Calculated properties

[transition-state theory on HSE06-D3(BJ)//r2SCAN+rVV10] amorphous HfO2 with 6.7 OH per nm², reaction O-H* + Hf(NMe2)4 → O-Hf(NMe2)3* + HNMe2 (Hf(NMe2)4 = tetrakis(dimethylamido)hafnium) at a full inhibitor layer of iodoethane (bound by EtI → C2H5* + I*; 1.7 per nm²), less one molecule per cell,, 1.19 nm² cell, gas at 10 Pa (remark: not checked against measurements; one patch of a glass that a learned potential made; other bonds change too; with estimated vibrations): log10 of the net rate per site in s⁻¹ at 150 °C, ignoring competing reactions = 4.1, log10 of the net rate per site in s⁻¹ at 250 °C, ignoring competing reactions = 4.1, log10 of the net rate per site in s⁻¹ at 350 °C, ignoring competing reactions = 3.7
[transition-state theory on optB88-vdW//r2SCAN+rVV10] amorphous SiO2 with 4.1 OH/nm², reaction O-H* + Ru(C6H6)(chd) → O-Ru(C6H6)(chd·H)* (Ru(C6H6)(chd) = (benzene)(1,3-cyclohexadiene)ruthenium) at a full inhibitor layer of bis(dimethylamino)dimethylsilane (bound by SiMe2(NMe2)2 + H* → SiC4H12N* + C2H7N; 2.1 per nm²), less one molecule per cell,, in-plane cell area 1.45 nm², pressure of the gas 10 Pa (remark: not checked against measurements; from a constrained structure, not a true saddle; one patch of a glass that a learned potential made; the product can fall back, so it assumes a further step that takes 1 s; the reference layer relaxed to a lower form; the slab has a lower form; with estimated vibrations): log10 of the net rate per site in s⁻¹ at 150 °C, ignoring competing reactions = -11.8, log10 of the net rate per site in s⁻¹ at 250 °C, ignoring competing reactions = -10.6, log10 of the net rate per site in s⁻¹ at 350 °C, ignoring competing reactions = -11.2